HgAsP [P-1] | r²SCAN+rVV10 | Vzz at the Hg nucleus -23.9 ×10²¹ V/m² | asymmetry parameter of the electric field gradient at Hg 0.20 | Hg quadrupolar coupling constant CQ (absolute value) 224 MHz | Hg NQR frequency ν_NQR (highest line) 113 MHz
La9In3O2 [P-3m1] | r²SCAN | Vzz at the O nucleus -0.09 ×10²¹ V/m² | asymmetry parameter of the electric field gradient at O 0.35 | O quadrupolar coupling constant CQ (absolute value) 0.056 MHz | O NQR frequency ν_NQR (highest line) 0.016 MHz
Ba5Rh2Au [I4/mcm] | r²SCAN | Vzz at the Au nucleus -15.3 ×10²¹ V/m² | asymmetry parameter of the electric field gradient at Au 0.00 | Au quadrupolar coupling constant CQ (absolute value) 202 MHz | Au NQR frequency ν_NQR (highest line) 101 MHz
FePt2Cu [I4/mmm] | r²SCAN | Vzz at the Pt nucleus 9.68 ×10²¹ V/m² | asymmetry parameter of the electric field gradient at Pt 0.00
ThOs2Si2 [I4/mmm] | r²SCAN | Vzz at the Os nucleus 10.2 ×10²¹ V/m² | asymmetry parameter of the electric field gradient at Os 0.00
L12 VIr3 | r²SCAN | Vzz at the Ir nucleus -4.43 ×10²¹ V/m² | asymmetry parameter of the electric field gradient at Ir 0.00 | Ir quadrupolar coupling constant CQ (absolute value) 87.3 MHz | Ir NQR frequency ν_NQR (highest line) 43.7 MHz
SrScAu [P4/nmm] | r²SCAN | Vzz at the Au nucleus -12.9 ×10²¹ V/m² | asymmetry parameter of the electric field gradient at Au 0.00 | Au quadrupolar coupling constant CQ (absolute value) 171 MHz | Au NQR frequency ν_NQR (highest line) 85.4 MHz
BaCoIrP2 [I-4m2] | r²SCAN | Vzz at the Ir nucleus 4.36 ×10²¹ V/m² | asymmetry parameter of the electric field gradient at Ir 0.00 | Ir quadrupolar coupling constant CQ (absolute value) 86.0 MHz | Ir NQR frequency ν_NQR (highest line) 43.0 MHz
Nb6Mo5Pt [Immm] | r²SCAN | Vzz at the Pt nucleus 4.65 ×10²¹ V/m² | asymmetry parameter of the electric field gradient at Pt 0.21
Ba2PdPt [P21/m] | r²SCAN | Vzz at the Pt nucleus 19.1 ×10²¹ V/m² | asymmetry parameter of the electric field gradient at Pt 0.43
KIrCl2F4 [P4_2/mcm] | r²SCAN | Vzz at the Ir nucleus 39.8 ×10²¹ V/m² | asymmetry parameter of the electric field gradient at Ir 0.03
Sr2PtAgIn4 [Amm2] | r²SCAN | Vzz at the Pt nucleus -11.9 ×10²¹ V/m² | asymmetry parameter of the electric field gradient at Pt 0.94
EuAu2Si2 [I4/mmm] | r²SCAN | Vzz at the Eu nucleus 0.44 ×10²¹ V/m² | Eu quadrupolar coupling constant CQ (absolute value) 9.58 MHz | Eu NQR frequency ν_NQR (highest line) 2.84 MHz | Vzz at the Au nucleus -8.68 ×10²¹ V/m² | asymmetry parameter of the electric field gradient at Au 0.01
Sr4GaP [Cmmm] | r²SCAN | Vzz at the P nucleus 0.72 ×10²¹ V/m² | asymmetry parameter of the electric field gradient at P 0.72
Li4Y3PaSe8 [R-3m] | r²SCAN | Vzz at the Y nucleus -0.71 ×10²¹ V/m² | asymmetry parameter of the electric field gradient at Y 0.76
C14H10Br2HgN4S2 [C2/c] | r²SCAN+rVV10 | Vzz at the Hg nucleus -26.9 ×10²¹ V/m² | asymmetry parameter of the electric field gradient at Hg 0.10 | Hg quadrupolar coupling constant CQ (absolute value) 251 MHz | Hg NQR frequency ν_NQR (highest line) 126 MHz